Simulation summary

| Compound | Space group | Theory | Result |
|---|---|---|---|
| wolframite-type scandium tantalate | P2/c | DFT (r2SCAN) | maximum zone-center phonon frequency without the nonanalytic correction 831 cm⁻¹; phonon frequency ω of the strongest Raman-active mode with 120 < ω < 400 cm⁻¹ 370 cm⁻¹; scattering efficiency S of the strongest band at Raman shifts from 120 to 400 cm⁻¹ 142.8 10⁻⁹ per cm and steradian; combined scattering efficiency of all Raman peaks from 120 to 400 cm⁻¹ (longitudinal optical phonons omitted) 359.0 10⁻⁹ per cm and steradian; peak area of the strongest Raman mode in the 120–400 cm⁻¹ region normalized to the area of the entire spectrum 14 % |
| orthorhombic Cl4CsIn | Pnma | r2SCAN+rVV10 | maximum zone-center phonon frequency without the nonanalytic correction 354 cm⁻¹; phonon frequency ω of the strongest Raman-active mode with 120 < ω < 400 cm⁻¹ 322 cm⁻¹; scattering efficiency S of the strongest band at Raman shifts from 120 to 400 cm⁻¹ 144.9 10⁻⁹ per cm and steradian; combined scattering efficiency of all Raman peaks from 120 to 400 cm⁻¹ (longitudinal optical phonons omitted) 317.8 10⁻⁹ per cm and steradian; peak area of the strongest Raman mode in the 120–400 cm⁻¹ region normalized to the area of the entire spectrum 25 % |
| rhombohedral LiNaNb2O6 | R3 | r2SCAN+rVV10 | maximum zone-center phonon frequency without the nonanalytic correction 908 cm⁻¹; phonon frequency ω of the strongest Raman-active mode with 120 < ω < 400 cm⁻¹ 253 cm⁻¹; scattering efficiency S of the strongest band at Raman shifts from 120 to 400 cm⁻¹ 916.8 10⁻⁹ per cm and steradian; combined scattering efficiency of all Raman peaks from 120 to 400 cm⁻¹ (longitudinal optical phonons omitted) 4034.6 10⁻⁹ per cm and steradian; peak area of the strongest Raman mode in the 120–400 cm⁻¹ region normalized to the area of the entire spectrum 15 % |
| tetragonal Cl5RbSn2 | I4/mcm | r2SCAN+rVV10 | maximum zone-center phonon frequency without the nonanalytic correction 256 cm⁻¹; phonon frequency ω of the strongest Raman-active mode with 120 < ω < 400 cm⁻¹ 226 cm⁻¹; scattering efficiency S of the strongest band at Raman shifts from 120 to 400 cm⁻¹ 503.4 10⁻⁹ per cm and steradian; combined scattering efficiency of all Raman peaks from 120 to 400 cm⁻¹ (longitudinal optical phonons omitted) 646.4 10⁻⁹ per cm and steradian; peak area of the strongest Raman mode in the 120–400 cm⁻¹ region normalized to the area of the entire spectrum 35 % |
| cubic InLi2Ru | F-43m | DFT (r2SCAN) | maximum zone-center phonon frequency without the nonanalytic correction 386 cm⁻¹; min. optical phonon freq. 171 cm⁻¹; RMS phonon frequency 258 cm⁻¹ |
| WO2F2 | Cmcm | r2SCAN+rVV10 | maximum zone-center phonon frequency without the nonanalytic correction 834 cm⁻¹; phonon frequency ω of the strongest Raman-active mode with 120 < ω < 400 cm⁻¹ 327 cm⁻¹; scattering efficiency S of the strongest band at Raman shifts from 120 to 400 cm⁻¹ 534.6 10⁻⁹ per cm and steradian; combined scattering efficiency of all Raman peaks from 120 to 400 cm⁻¹ (longitudinal optical phonons omitted) 1163.8 10⁻⁹ per cm and steradian; peak area of the strongest Raman mode in the 120–400 cm⁻¹ region normalized to the area of the entire spectrum 11 % |
| elpasolite BiCs2F6K | - | r2SCAN+rVV10 | maximum zone-center phonon frequency without the nonanalytic correction 478 cm⁻¹ |
| Pb3O2(SO4) | P21/m | r2SCAN+rVV10 | maximum zone-center phonon frequency without the nonanalytic correction 1139 cm⁻¹; phonon frequency ω of the strongest Raman-active mode with 120 < ω < 400 cm⁻¹ 143 cm⁻¹; scattering efficiency S of the strongest band at Raman shifts from 120 to 400 cm⁻¹ 377.2 10⁻⁹ per cm and steradian; combined scattering efficiency of all Raman peaks from 120 to 400 cm⁻¹ (longitudinal optical phonons omitted) 637.0 10⁻⁹ per cm and steradian; peak area of the strongest Raman mode in the 120–400 cm⁻¹ region normalized to the area of the entire spectrum 31 % |